diindium pentatelluride [C2/m, No. 12], uniaxial strain ε = +2.25% along [010] / r2SCAN+D3(BJ) / distance from tellurium to the furthest atom in its first coordination sphere: 3.056 Å / mean lateral strain ε<sub>lat</sub>: -0.784 %